Within DFT-LDA, GeVCSn in P3m1 is found to have an average DOS within approximately ±0.2 eV of the Fermi level of 0.924 states/eV per atom, a ⟨v_F⟩ of 1.899 10⁵ m/s, an electron spin polarization in an energy window around E_F of -28.21 % and a largest atomic spin magnetic moment of 0.432 μB.
Co3NiSi4 in R3 (+2% biaxial strain in the (11-20) plane) was studied in DFT (PBE), where its average DOS within approximately ±0.2 eV of the Fermi level equals 0.408 states/eV per atom.
Within DFT (PBE), NiV2S4 in C2/m (+2.25% shear strain between [100] and [010]) is found to have an average DOS within approximately ±0.2 eV of the Fermi level of 0.784 states/eV per atom, an E_strain of 0.965 meV per atom and a shear stress τ of 0.929 GPa.
NbCrC in P3m1 was studied in r2SCAN meta-GGA, where its average DOS within approximately ±0.2 eV of the Fermi level equals 0.475 states/eV per atom and its ⟨v_F⟩ equals 3.893 10⁵ m/s.
V3Pt in Pm-3n was studied in LAK, where its average DOS within approximately ±0.2 eV of the Fermi level equals 1.277 states/eV per atom.
Co4HfNbSi4 in Cmmm (+0.8% biaxial strain in the (010) plane) was studied in DFT (PBEsol), where its average DOS within approximately ±0.2 eV of the Fermi level equals 0.538 states/eV per atom.
Within WC, rhombohedral dichromium triselenide (+2.4% biaxial strain in the (0001) plane) (remark: doubtful) is found to have an average DOS within approximately ±0.2 eV of the Fermi level of 0.185 states/eV per atom and an electron spin polarization in an energy window around E_F of 94.22 %.
Within DFT (PBEsol), PdPt2NiSi4 in Pm is found to have an average DOS within approximately ±0.2 eV of the Fermi level of 0.268 states/eV per atom.
VMoN2 in P3m1 (-0.5% biaxial strain in the (0001) plane) was studied in DFT (PBEsol), where its average DOS within approximately ±0.2 eV of the Fermi level equals 0.399 states/eV per atom, its E_strain equals 1.105 meV per atom and its average in-plane stress (tensile positive) equals -3.720 GPa.
Within r2SCAN meta-GGA, Ni2AgSn in Fm-3m is found to have an average DOS within approximately ±0.2 eV of the Fermi level of 0.531 states/eV per atom and a ⟨v_F⟩ of 6.576 10⁵ m/s.
Within DFT-LDA, ZrNbCl6 in Fm-3m is found to have an average DOS within approximately ±0.2 eV of the Fermi level of 0.615 states/eV per atom.
Within r2SCAN meta-GGA, TiTa2NbC4 in C2/m (+1% uniaxial strain along [100]) is found to have an average DOS within approximately ±0.2 eV of the Fermi level of 0.311 states/eV per atom, an E_strain of 1.693 meV per atom and a uniaxial stress (+ tensile, − compressive) of 4.927 GPa.
Ru2NiGe2Si in P3m1 (at 6 GPa) was studied in DFT (PBE), where its average DOS within approximately ±0.2 eV of the Fermi level equals 0.955 states/eV per atom.
GePb3C3Sn in P3m1 was studied in r2SCAN meta-GGA, where its average DOS within approximately ±0.2 eV of the Fermi level equals 0.192 states/eV per atom.
dimagnesium stannide (Mg2Sn) in P6_3/mmc (on the lattice of Ti2Sn) was studied in DFT (PBEsol) (remark: doubtful), where its average DOS within approximately ±0.2 eV of the Fermi level equals 0.240 states/eV per atom and its unscreened plasma energy in the basal plane equals 5.690 eV.
Within PBEsol+D3(BJ), NaBaIn2GaP4 in P-42m (-4.5% uniaxial strain along [001]) (remark: doubtful) is found to have an average DOS within approximately ±0.2 eV of the Fermi level of 0.055 states/eV per atom.